Simulation summary

DFT (PBEsol) gives the GePtSn(110) surface (space group F-43m, No. 216) (6.6 Å film) a surface energy of 0.84 J/m2.
DFT (PBEsol) predicts that the Co5FeNi2(100) surface (space group I4/mmm, No. 139) (3.5 Å film) has a density of states within about 0.2 eV of the Fermi level of 1.302 states/eV per atom and a largest spin moment on one atom of 2.869 μB.
DFT-LDA gives the (110) surface of SnPo (space group F-43m) (12.7 Å film) (remark: doubtful: the cells may differ in a second way, such as a distortion that only some of them made, so their differences needn't come from the stated change) a surface energy of 0.09 J/m2.
r2SCAN meta-GGA gives In3Al3N4P2 (space group P1) a lattice constant a of 3.506 Å, a lattice constant b of 5.855 Å and a lattice constant c of 9.420 Å.
DFT (PBEsol) gives a neutral H interstitial in CoPd9Cu2 (space group P4/mmm) (48-atom cell) (remark: not the ground state; doubtful) a net spin moment of the cell of 12.82 μB.
r²SCAN+SOC gives N(i)[0] in Ga2OSc6 (space group Fm-3m, No. 225) (36-atom cell, from the pure elements) a defect formation energy of -5.43 eV.
r2SCAN meta-GGA gives a substitutional vanadium impurity at the tantalum site (site 2 of 2) in C5Ta4Ti (space group R-3m, No. 166) (1 in 16) a density of states within about 0.4 eV of the Fermi level of 0.312 states/eV per atom.
HSE06 hybrid DFT predicts that a neutral H interstitial in SrCuO6I (space group P312) (27-atom cell) (remark: doubtful: two programs disagree under PBEsol) has a computed widest gap near the Fermi level of 2.301 eV, a computed gap between filled and empty levels of 2.301 eV, a net spin moment of the cell of 5 μB and a largest spin moment on one atom of 1.105 μB.